MoAl3 (P63/mmc) by r²SCAN -> magnetization M 0.00 μB/atom
orthorhombic AsBe<sub>2</sub>GaTe<sub>2</sub> (Imm2, No. 44), (010) facet by r2SCAN+rVV10 -> surface formation energy 0.50 J m-2
hexagonal CoGe<sub>2</sub>Mn<sub>2</sub> (P-6m2, No. 187) by r²SCAN -> maximum local magnetic moment 3.63 μ_B, magnetization 0.00 T, spin polarization ratio at the Fermi energy (absolute value) 0.0 %, energy by which FM order is favored over the best competing order -15.5 meV per magnetic atom
Rb8Nb2O9 (P-1) by r²SCAN -> volume per atom 22.8 Å3/atom
hexagonal Au<sub>2</sub>Th (P6/mmm, No. 191) by r²SCAN -> formation energy per atom -0.78 eV/atom
orthorhombic CaIr<sub>3</sub>La<sub>2</sub>Sn<sub>3</sub> (Amm2, No. 38) by GGA-PBE -> formation energy per atom -0.72 eV/atom
orthorhombic Cs<sub>3</sub>NO<sub>4</sub> (Pmmn, No. 59) by GGA-PBE -> calculated density 4.63 g/cm³, signed distance to the hull of all other phases (positive above) 73 meV per atom, crystal binding energy relative to isolated atoms 3.42 eV/atom
PbP2O7 (P21) by r2SCAN+rVV10 -> volume per atom 13.8 Å3/atom
+2% strained Rh(111) by our DFT code (PBE) -> d-band centre (ε<sub>d</sub>) -1.90 eV, lowest swap energy with the first subsurface layer 0.00 eV, ΔE(OH) − ΔE<sub>scaling</sub>(OH) -0.04 eV, η<sub>ORR</sub> 1.38 V
tetragonal GeHfO<sub>4</sub> (I4<sub>1</sub>/amd, No. 141) by r²SCAN -> formation energy per atom -2.81 eV/atom
KNaSO4 (P-3m1) by r²SCAN -> calculated density 2.72 g/cm³, signed distance to the hull of all other phases (positive above) 34 meV per atom, crystal binding energy relative to isolated atoms 4.30 eV/atom
NV⁻ in 3C-SiC at (+2, +2, +2)% strain, 0.53% ¹³C and 2.68% ²⁹Si by r2SCAN hyperfine tensors -> nuclear-spin quantum memories per color center 0.474
hexagonal F<sub>4</sub>FrGa (P-62m, No. 189) by r²SCAN -> formation energy per atom -2.99 eV/atom
1-µm-thick GaAs layer doped at 2 × 10¹⁵ cm⁻³ by VASP (mBJ) (remark: an upper limit) -> log10(J<sub>tunnel</sub>) at V<sub>BR</sub> -20 A/cm²
hexagonal CuRbSe (P6<sub>3</sub>/mmc, No. 194) by r²SCAN -> calculated density 4.84 g/cm³, signed distance to the hull of all other phases (positive above) 45 meV per atom, crystal binding energy relative to isolated atoms 3.17 eV/atom
trigonal AlBiO<sub>6</sub>Te (P312, No. 149) by r2SCAN+D4 -> closest approach in energy of the top valence band to the next lower band around the VBM 1.27 eV, smallest principal effective mass of holes 0.47 m_e, highest hole effective mass in any crystal direction 0.86 m_e, energy separation between the highest and second-highest valence bands at the VBM k-point 1.48 eV
rhombohedral AcFO (R-3m, No. 166), (0001) facet by r2SCAN+rVV10 -> surface formation energy 0.53 J m-2
AmFeC2 (Amm2) by r²SCAN -> maximum local magnetic moment 6.07 μ_B, magnetization 1.08 T, spin polarization ratio at the Fermi energy (absolute value) 55 %, energy by which FM order is favored over the best competing order 40 meV per magnetic atom
trifluoro(methylamino)silane at 230 °C by B3LYP-D3(BJ) saddle energies with OrbMol vibrations in transition-state theory and a hole-coating simulation -> log₁₀ of the exposure needed for conformal coating of the hole (Pa·s) 7.59
tetragonal CdHg<sub>2</sub>S<sub>4</sub>Zn (I-4, No. 82), point defect In<sub>Cd</sub> by the study of a defect (r2SCAN+rVV10, against HSE06's band edges) -> defect formation enthalpy at mid-gap E<sub>F</sub> under the growth conditions most favourable to the defect -0.34 eV
trigonal Cl<sub>12</sub>Ge<sub>3</sub>Y<sub>2</sub> (P-3, No. 147), (10-12) facet by r2SCAN+D4 -> surface formation energy 0.18 J m-2
tetragonal LaOsSi (P4/nmm, No. 129) by r²SCAN -> volume per atom 21.8 Å3/atom
orthorhombic GeRaRh (Pnma, No. 62) by r²SCAN -> volume per atom 29.1 Å3/atom
cubic Laves phase SrPd2 (Fd-3m), (111) surface by r²SCAN -> surface formation energy 1.02 J m-2